When (ethylcyclopentadienyl)(pyrrolyl)ruthenium adsorbed on bare C54-TiSi2(001) slab (in-plane cell area 1.57 nm²) is calculated with r²SCAN+rVV10 (remark: the adsorbed molecule has a nearly broken bond; the slab has a lower form), the shortest distance from the molecule's Ru to the surface's Si is 2.36 Å, the shortest distance from the molecule's N to the surface's Ti is 2.15 Å, the shortest distance from the molecule's C to the surface's Ti is 2.66 Å, the elongation of the molecule's most stretched Ru-C bond on adsorption is 91 % and the net Bader charge of the adsorbed molecule is -0.98 e.